[scalar-relativistic LDA] pair of neutral Li and Cs atoms in vacuum, lowest potential curve found, separated-atom asymptote set to zero (remark: not checked against measurements): interaction energy (0.35 Å apart) = 959.6 eV, interaction energy (0.4 Å apart) = 697.4 eV, interaction energy (0.45 Å apart) = 522.6 eV, interaction energy (0.5 Å apart) = 399.7 eV, interaction energy (0.6 Å apart) = 241.9 eV, interaction energy (0.7 Å apart) = 151.2 eV
[HSE06 on r²SCAN geometries] amorphous In-Zn-O with In:Zn = 1:1, O atom (bonded to 3 In; to 3 In and 1 Zn without the defect; 2.93 Å from the defect) at interstitial H (charge +1; as a hydroxyl; nearest metals Zn at 2.4 Å, In at 2.5 Å, Zn at 2.6 Å, In at 2.6 Å and In at 2.7 Å) (remark: such values missed their lab check; a learned potential made the glass): quadrupole coupling C_Q of ¹⁷O = 4.37 MHz
[hybrid DFT (HSE06)] O_i defect in amorphous In-Ga-Zn oxide, cation ratio In:Ga:Zn = 1:1:2, at a site where it rests at charge 0 as a peroxide ion, with O bonded to Ga at 1.97 Å, Ga at 2.05 Å, and O bonded to Ga at 1.92 Å, Zn at 1.95 Å, Fermi level at the conduction band minimum, against ½O2 (remark: a learned potential made the glass; not checked against measurements, and a related check on crystals missed; one site in one model): formation energy (charge 0) = 0.79 eV
[transition-state theory on r²SCAN+rVV10] clean InN(10-10) surface, reaction SiH4(g) → SiH3* + H* (dissociative adsorption; SiH3 goes to the N atom and H to the In atom) at two bonded surface atoms (bare In and bare N), slab model with a 1.61 nm² lateral cell (remark: this method missed its lab check on barriers): log10 of the rate of crossing the barrier in s⁻¹ (from the gas at 1 Torr, per free site, 400 °C) = 4.5, log10 of the rate of crossing the barrier in s⁻¹ (from the gas at 1 Torr, per free site, 550 °C) = 4.3, log10 of the rate of crossing the barrier in s⁻¹ (from the gas at 1 Torr, per free site, 700 °C) = 4.2, log10 of the rate constant of crossing the barrier in s⁻¹ (from the adsorbed state, 400 °C) = 10.8, log10 of the rate constant of crossing the barrier in s⁻¹ (from the adsorbed state, 550 °C) = 11.0, log10 of the rate constant of crossing the barrier in s⁻¹ (from the adsorbed state, 700 °C) = 11.2
[ωB97M-V//ωB97X-D3(BJ)] gas-phase dissociative ionization e⁻ + Me2S → CH3SCH2⁺ + H + 2 e⁻, parent molecule: dimethyl sulfide (remark: not checked against measurements): thermochemical threshold energy at 0 K = 10.91 eV
[RPBE//r²SCAN+rVV10] fluorinated β-Ga2O3(010), with 2.9 terminal F and 8.7 bridging F per nm², etch step *GaF3 + HCl(g) → *GaF3-Cl + H (on 1 O) (HCl splitting its H-Cl bond), simulation box with 1.37 nm² in-plane area (remark: not checked against measurements; other bonds change too; the product isn't quite the equation's; the surface is metastable, as it has a lower form): reverse barrier = 1.64 eV
[hybrid DFT (HSE06)] Zn and Ti co-doped wurtzite Al0.75Sc0.25N (8.33% and 8.33% of cation sites, respectively), zero stress, single Al28Sc12Ti4Zn4N48 SQS, monodomain state (remark: not checked against measurements): piezoelectric constant e33 = 2.39 C/m², piezoelectric constant e31 = -0.63 C/m², piezoelectric constant e15 = -0.22 C/m², piezoelectric constant e31,f of a clamped film = -2.07 C/m²
[HISS] V_O with 2 added H near the a-HfO2/a-InGa3Zn2O8 interface, a-HfO2 side of interface 1, d = 5.8 Å (remark: one site in one model; one charge is only metastable; the passivant doesn't stay bonded at the defect; the same calculation in HSE06 missed its lab check): transition level above valence band of amorphous InGa3Zn2O8 (+4/+3) = 5.46 eV
[ωB97X-D3(BJ)] gaseous InBrI⁺, singlet, cation of: bromoiodoindium: Hirshfeld charge on the In atom = 0.81 e, Hirshfeld charge on the Br atom = 0.03 e, Hirshfeld charge on the I atom = 0.16 e
[B2GP-PLYP-D3(BJ)//ωB97X-D3(BJ)] gas-phase dissociative ionization e⁻ + BiPh2 → BiPh⁺ + Ph + 2 e⁻ (remark: not checked against measurements): thermochemical threshold energy at 0 K = 9.47 eV
[r²SCAN+rVV10] polar orthorhombic (Pca21) Hf0.5Zr0.5O2 with Te on 3.12% of the cation sites, 0 GPa, one Zr16Hf15TeO64 quasirandom supercell, spatially uniform +P to −P switching, cross-plane oxygen motion through Pbcm: mean travel of the anions relative to the cations = 0.700 Å, effective charge of an anion over its travel = -2.06 e
[DFT (LDA)] polar orthorhombic (Pca21) ZrO2 with Ce on 12.5% of the cation sites, (001) growth plane, -2% biaxial strain, disorder represented by a single quasi-random Zr28Ce4O64 supercell (remark: not checked against measurements): mean static permittivity (at fixed strain) = 27.0, static permittivity normal to the film (at fixed strain) = 32.3, mean optical permittivity = 5.81, static permittivity along the long axis a (at fixed strain) = 22.0, static permittivity along b (at fixed strain) = 26.8, static permittivity along the polar axis c (at fixed strain) = 32.3